Computed values

We ran PBEsol on GeO6Si2 (space group C2) (remark: doubtful) and found that its reciprocal of the direction-averaged inverse hole effective mass is 3.356 m0.

When a (010)-oriented surface of aluminum tantalate (space group Pbcn) (thickness t = 17.1 Å) is calculated with PBEsol (remark: doubtful: it includes the strain energy of another functional's geometry), the surface formation energy is 1.4 J m-2.

When the (010) surface of MnP-type PdSi (space group Pnma) (5.2 Å film) is calculated with r2SCAN, the work function Φ is 4.6 eV.

We ran PBEsol on the neutral O vacancy (site 2 of 4) in LuO7ScSi2 (space group C2) (vs. pure elements, 33 atoms/cell) (remark: doubtful) and found that its formation energy is 6.0 eV.